Relaxed structures from a DFT study of these cases:
- a top Zn atom (originally bonded to 3 O) carrying 1 OCH3 (the surface has 1 H on its O atoms) on bare wurtzite ZnO(10-10)
- the reaction Zn* + CH3OH(g) → Zn(OCH3)* + H* (on O) at a top Zn atom (originally bonded to 3 O) on bare wurtzite ZnO(10-10)

They can include metastable forms and reference structures, such as a clean host or a free molecule. Learned potentials proposed many of the starting structures, and made any amorphous part.

A slab (CH4O65Zn64), relaxed in r2SCAN+rVV10 with the first 64 atoms held:
134
Lattice="12.232 0 0 -5.4269 10.9622 0 0 0 30" pbc="T T F"
O 2.527 0.332 6
O 8.643 0.332 6
O 4.228 3.072 6
O 10.344 3.072 6
O -0.187 5.813 6
O 5.929 5.813 6
O 1.514 8.554 6
O 7.63 8.554 6
Zn 0.992 1.289 6.344
Zn 7.108 1.289 6.344
Zn 2.693 4.03 6.344
Zn 8.809 4.03 6.344
Zn -1.722 6.77 6.344
Zn 4.394 6.77 6.344
Zn -0.02 9.511 6.344
Zn 6.096 9.511 6.344
Zn 3.892 1.382 6.815
Zn 10.008 1.382 6.815
Zn -0.522 4.123 6.815
Zn 5.593 4.123 6.815
Zn 1.179 6.863 6.815
Zn 7.295 6.863 6.815
Zn -3.236 9.604 6.815
Zn 2.88 9.604 6.815
O 5.562 0.35 6.964
O 11.678 0.35 6.964
O 1.147 3.091 6.964
O 7.263 3.091 6.964
O 2.848 5.832 6.964
O 8.964 5.832 6.964
O -1.566 8.572 6.964
O 4.55 8.572 6.964
O 3.349 1.715 8.765
O 9.465 1.715 8.765
O -1.066 4.455 8.765
O 5.05 4.455 8.765
O 0.635 7.196 8.765
O 6.751 7.196 8.765
O -3.779 9.936 8.765
O 2.336 9.936 8.765
Zn 6.102 0.01 8.878
Zn 12.218 0.01 8.878
Zn 1.687 2.75 8.878
Zn 7.803 2.75 8.878
Zn 3.389 5.491 8.878
Zn 9.505 5.491 8.878
Zn -1.026 8.231 8.878
Zn 5.09 8.231 8.878
Zn 3.021 0.02 9.675
Zn 9.136 0.02 9.675
Zn 4.722 2.76 9.675
Zn 10.838 2.76 9.675
Zn 0.307 5.501 9.675
Zn 6.423 5.501 9.675
Zn 2.008 8.242 9.675
Zn 8.124 8.242 9.675
O 0.285 1.722 9.758
O 6.401 1.722 9.758
O 1.986 4.463 9.758
O 8.102 4.463 9.758
O -2.428 7.203 9.758
O 3.688 7.203 9.758
O -0.727 9.944 9.758
O 5.389 9.944 9.758
O 2.505 0.376 11.528
O 7.572 8.56 11.526
O 8.584 0.355 11.553
Zn 0.823 1.385 11.639
O 4.197 3.044 11.597
O 10.297 3.119 11.556
Zn 2.531 4.104 11.641
Zn 8.61 4.146 11.639
O -0.208 5.809 11.564
O 5.922 5.839 11.594
Zn -1.884 6.837 11.606
Zn 4.232 6.872 11.64
O 1.494 8.568 11.564
Zn -0.171 9.635 11.627
Zn 5.919 9.624 11.641
Zn 6.902 1.403 11.657
Zn 9.969 1.405 12.429
Zn -0.504 4.094 12.441
Zn 1.195 6.85 12.427
Zn -3.211 9.589 12.352
O 11.63 0.382 12.511
Zn 5.585 4.114 12.454
O 2.854 5.814 12.545
Zn 7.285 6.925 12.524
O -1.55 8.535 12.485
Zn 2.886 9.611 12.454
O 5.552 0.341 12.575
Zn 3.853 1.332 12.559
O 1.155 3.073 12.579
O 7.263 3.096 12.572
O 8.948 5.858 12.551
O 4.553 8.566 12.564
O -3.779 9.948 14.126
O 0.604 7.195 14.341
Zn 0.022 0.015 14.412
O 9.451 1.733 14.352
O 5.065 4.438 14.385
O -1.084 4.484 14.356
Zn 9.451 5.468 14.408
Zn -1.017 8.329 14.358
O 2.327 9.955 14.364
Zn 6.041 0.015 14.545
O 3.329 1.592 14.487
Zn 1.708 2.695 14.534
Zn 7.78 2.769 14.532
Zn 3.396 5.481 14.491
O 6.842 7.25 14.475
Zn 5.105 8.235 14.508
Zn 0.512 5.375 14.929
Zn 2.168 8.143 14.944
Zn 4.847 2.62 15.004
Zn -1.223 2.659 14.957
Zn 6.581 5.426 15.001
Zn 3.9 10.878 14.954
O 0.291 1.687 15.326
O 6.424 1.712 15.338
O 2.032 4.42 15.308
O 3.711 7.187 15.288
Zn -4.112 8.449 15.342
O -0.739 9.908 15.325
O 5.455 9.942 15.296
O 8.137 4.476 15.35
O -2.425 7.218 15.351
Zn -2.445 10.764 15.371
H -1.025 6.419 16.688
C -1.973 6.976 16.7
O -3.525 9.696 16.746
H -4.259 10.179 17.14
H -2.712 6.373 17.235
H -1.819 7.925 17.213
